First-principles data

[PBEsol] CuAu-I-type NiMn: volumetric mass density = 7.975 g cm⁻³, ⟨dNN⟩ = 2.486 Å, mean interatomic distance between manganese and its 12 nearest neighbouring atoms = 2.614 Å
[HSE06+D3] Te2O3ClF (space group P1): volumetric mass density = 4.561 g cm⁻³, ⟨dNN⟩ = 1.967 Å, a-axis length = 5.308 Å, cell parameter along the b axis = 6.578 Å, unit cell dimension c = 8.017 Å, average distance from F to the nearest atom = 1.912 Å
[rev-vdW-DF2] V2TaMoS8 (space group Imm2): volumetric mass density = 4.916 g cm⁻³, ⟨dNN⟩ = 2.395 Å, a-axis length = 3.210 Å, cell parameter along the b axis = 24.02 Å, unit cell dimension c = 5.565 Å, mean interatomic distance between vanadium and its 6 nearest neighbouring atoms = 2.367 Å
[r²SCAN] CSi2Ge (space group Pmn21): volumetric mass density = 3.802 g cm⁻³, ⟨dNN⟩ = 1.955 Å, a-axis length = 3.455 Å, cell parameter along the b axis = 5.026 Å, unit cell dimension c = 7.085 Å, average distance from Si to the nearest atom = 1.951 Å
[r²SCAN] RbK2Tl3I6 (space group C2/m): volumetric mass density = 4.689 g cm⁻³, ⟨dNN⟩ = 3.525 Å, a-axis length = 8.733 Å, cell parameter along the b axis = 15.12 Å, unit cell dimension c = 8.751 Å, conventional unit-cell parameter β = 109.4 degrees
[r²SCAN] VRuNi2Si5 (space group Imm2): volumetric mass density = 5.500 g cm⁻³, ⟨dNN⟩ = 2.346 Å, mean interatomic distance between vanadium and its 10 nearest neighbouring atoms = 2.616 Å
[r²SCAN] V4WSn (space group Cmmm): volumetric mass density = 9.342 g cm⁻³, ⟨dNN⟩ = 2.585 Å, a-axis length = 4.406 Å, cell parameter along the b axis = 12.48 Å, unit cell dimension c = 3.273 Å, mean interatomic distance between vanadium and its 8 nearest neighbouring atoms = 2.685 Å
[HSE06] SrMg5Se2S4 (space group C2): volumetric mass density = 3.415 g cm⁻³, ⟨dNN⟩ = 2.613 Å, a-axis length = 6.651 Å, cell parameter along the b axis = 11.56 Å, unit cell dimension c = 6.639 Å, conventional unit-cell parameter β = 109.3 degrees
[r²SCAN] Y6Au4AlGa (space group I4/mmm): volumetric mass density = 8.483 g cm⁻³, ⟨dNN⟩ = 3.082 Å, a-axis length = 5.072 Å, unit cell dimension c = 21.58 Å, mean interatomic distance between aluminum and its 8 nearest neighbouring atoms = 3.121 Å, mean interatomic distance between gallium and its 8 nearest neighbouring atoms = 3.121 Å
[r²SCAN] Mg2ZnCdTeSe3 (space group Cm): volumetric mass density = 4.444 g cm⁻³, ⟨dNN⟩ = 2.569 Å, a-axis length = 15.80 Å, cell parameter along the b axis = 4.267 Å, unit cell dimension c = 14.82 Å, conventional unit-cell parameter β = 117.9 degrees
[r²SCAN] CoNiAgAl3 (space group I4/mmm): volumetric mass density = 6.492 g cm⁻³, ⟨dNN⟩ = 2.509 Å, a-axis length = 4.038 Å, unit cell dimension c = 19.23 Å, mean interatomic distance between cobalt and its 8 nearest neighbouring atoms = 2.465 Å, mean interatomic distance between nickel and its 8 nearest neighbouring atoms = 2.465 Å
[r²SCAN] MgBeSi2As3P (space group P1): volumetric mass density = 3.493 g cm⁻³, ⟨dNN⟩ = 2.303 Å, a-axis length = 5.510 Å, cell parameter along the b axis = 5.538 Å, unit cell dimension c = 6.627 Å, mean interatomic distance between arsenic and its 4 nearest neighbouring atoms = 2.396 Å
[HSE06] Ca3Y3As2PS3 (space group Cm): volumetric mass density = 3.843 g cm⁻³, ⟨dNN⟩ = 2.835 Å, a-axis length = 7.047 Å, cell parameter along the b axis = 12.21 Å, unit cell dimension c = 7.073 Å, conventional unit-cell parameter β = 109.4 degrees
[HSE06] In7GaAl2P6As4 (space group C2): volumetric mass density = 4.694 g cm⁻³, ⟨dNN⟩ = 2.502 Å, a-axis length = 5.845 Å, cell parameter along the b axis = 29.27 Å, unit cell dimension c = 5.844 Å, conventional unit-cell parameter β = 90.09 degrees
[r²SCAN] Cr12PdRh3 (space group Fm-3): volumetric mass density = 8.873 g cm⁻³, ⟨dNN⟩ = 2.282 Å, a-axis length = 9.197 Å, mean interatomic distance between rhodium and its 12 nearest neighbouring atoms = 2.559 Å, mean interatomic distance between palladium and its 12 nearest neighbouring atoms = 2.607 Å
[r²SCAN] Sr7CaNi4 (space group P1): volumetric mass density = 3.385 g cm⁻³, ⟨dNN⟩ = 2.742 Å, a-axis length = 7.942 Å, cell parameter along the b axis = 7.943 Å, unit cell dimension c = 8.168 Å, mean interatomic distance between calcium and its 3 nearest neighbouring atoms = 2.946 Å
[r²SCAN] Sc2Fe4SiGeC2 (space group Amm2): volumetric mass density = 5.938 g cm⁻³, ⟨dNN⟩ = 1.996 Å, a-axis length = 6.646 Å, cell parameter along the b axis = 3.595 Å, unit cell dimension c = 10.26 Å, mean interatomic distance between silicon and its 6 nearest neighbouring atoms = 2.285 Å
[PBEsol] Co3Cu5 (space group P2/m): volumetric mass density = 9.347 g cm⁻³, ⟨dNN⟩ = 2.442 Å, a-axis length = 5.028 Å, cell parameter along the b axis = 3.515 Å, unit cell dimension c = 5.459 Å, conventional unit-cell parameter β = 114.4 degrees
[HSE06] chalcopyrite BeSiAs2: volumetric mass density = 4.116 g cm⁻³, ⟨dNN⟩ = 2.279 Å, a-axis length = 5.326 Å, unit cell dimension c = 10.63 Å, mean interatomic distance between arsenic and its 4 nearest neighbouring atoms = 2.306 Å
[HSE06] HfZrMn2Rh2Ge2 (space group P-4m2): volumetric mass density = 10.46 g cm⁻³, ⟨dNN⟩ = 2.658 Å, mean interatomic distance between zirconium and its 8 nearest neighbouring atoms = 2.664 Å, mean interatomic distance between hafnium and its 8 nearest neighbouring atoms = 2.657 Å
[PBEsol] Ga12Te5SeS4 (space group P2/m): volumetric mass density = 5.956 g cm⁻³, ⟨dNN⟩ = 2.703 Å, a-axis length = 6.778 Å, cell parameter along the b axis = 3.918 Å, unit cell dimension c = 17.82 Å, conventional unit-cell parameter β = 97.69 degrees
[r²SCAN] MoTi2Al3 (space group Pm): volumetric mass density = 4.829 g cm⁻³, ⟨dNN⟩ = 2.745 Å, mean interatomic distance between molybdenum and its 12 nearest neighbouring atoms = 2.799 Å
[PBEsol] Ca2Al3Ga5 (space group C222): volumetric mass density = 4.341 g cm⁻³, ⟨dNN⟩ = 2.660 Å, a-axis length = 5.990 Å, cell parameter along the b axis = 10.88 Å, unit cell dimension c = 5.985 Å, mean interatomic distance between aluminum and its 4 nearest neighbouring atoms = 2.588 Å
[r²SCAN+D3(BJ)] Nb3Te5Se (space group Cm): volumetric mass density = 7.007 g cm⁻³, ⟨dNN⟩ = 2.708 Å, a-axis length = 6.309 Å, cell parameter along the b axis = 10.93 Å, unit cell dimension c = 7.151 Å, conventional unit-cell parameter β = 106.8 degrees
[r²SCAN] Y4Cd4AlGa3 (space group Imm2): volumetric mass density = 6.409 g cm⁻³, ⟨dNN⟩ = 2.838 Å, a-axis length = 4.616 Å, cell parameter along the b axis = 14.58 Å, unit cell dimension c = 8.020 Å, mean interatomic distance between aluminum and its 3 nearest neighbouring atoms = 2.664 Å
[PBEsol] Sn5Pb3S2Se2Te4 (space group I4mm): volumetric mass density = 6.961 g cm⁻³, ⟨dNN⟩ = 2.930 Å, a-axis length = 6.154 Å, unit cell dimension c = 24.54 Å, mean interatomic distance between lead and its 6 nearest neighbouring atoms = 3.080 Å, mean interatomic distance between tin and its 6 nearest neighbouring atoms = 3.075 Å
[r²SCAN] InGaAl8As4Sb6 (space group Pm): volumetric mass density = 4.362 g cm⁻³, ⟨dNN⟩ = 2.551 Å, a-axis length = 7.360 Å, cell parameter along the b axis = 4.260 Å, unit cell dimension c = 17.54 Å, conventional unit-cell parameter β = 97.98 degrees
[r²SCAN+rVV10] Mo2PtSe6 (space group C2/m): volumetric mass density = 7.245 g cm⁻³, ⟨dNN⟩ = 2.502 Å, a-axis length = 14.27 Å, cell parameter along the b axis = 3.411 Å, unit cell dimension c = 8.597 Å, conventional unit-cell parameter β = 109.5 degrees
[HSE06] Mg4TaNbO9 (space group P3c1): volumetric mass density = 5.316 g cm⁻³, ⟨dNN⟩ = 1.958 Å, a-axis length = 5.151 Å, unit cell dimension c = 14.01 Å, mean interatomic distance between tantalum and its 6 nearest neighbouring atoms = 2.001 Å, mean interatomic distance between niobium and its 6 nearest neighbouring atoms = 2.004 Å
[r²SCAN] CdMg3S3Se (space group Amm2): volumetric mass density = 3.103 g cm⁻³, ⟨dNN⟩ = 2.481 Å, a-axis length = 4.084 Å, cell parameter along the b axis = 8.196 Å, unit cell dimension c = 11.52 Å, mean interatomic distance between magnesium and its 4 nearest neighbouring atoms = 2.482 Å
[rVV10] BiSb3Se4Cl4 (space group Cm): volumetric mass density = 4.860 g cm⁻³, ⟨dNN⟩ = 2.805 Å, a-axis length = 12.06 Å, cell parameter along the b axis = 8.200 Å, unit cell dimension c = 9.300 Å, conventional unit-cell parameter β = 129.9 degrees
[PBEsol] CdZn3STe3 (space group Amm2): volumetric mass density = 5.546 g cm⁻³, ⟨dNN⟩ = 2.502 Å, a-axis length = 4.262 Å, cell parameter along the b axis = 8.460 Å, unit cell dimension c = 12.02 Å, mean interatomic distance between zinc and its 4 nearest neighbouring atoms = 2.576 Å